compound	space group	functional	surface energy [J/m2]
Pd₇Mn(1 1 1)	#225	r2SCAN	1.54